crystal	symmetry	system	theory	electron affinity [eV]
1T-HfS2	P-3m1	2D slab, layer count 1	MS2	5.10